Crystal & Case & Method & Remark & Majority-channel W d-level centroid in the conduction band, E − E$_{VBM}$ [eV] & Majority-spin conduction-band W d level, bottom relative to E$_{VBM}$ [eV] & Majority-spin W d CB resonance, upper edge above E$_v$ [eV] & Filling of the majority-spin W d level in the conduction band [%] & W-projected weight of the spin-majority W d states in the conduction band [%] \\
\hline
rutile GeO$_2$ (P42/mnm) doped with W on 4.17% of the Ge sites (1.5×10²¹ cm⁻³) & periodic array of neutral dopants, at the undoped r2SCAN lattice, site symmetry mmm, no spin-orbit coupling & HSE06 on r2SCAN geometries & not checked against measurements; another form is close in energy, and other methods may prefer it & 5.04 & 5.01 & 5.09 & 0.0 & 68 \\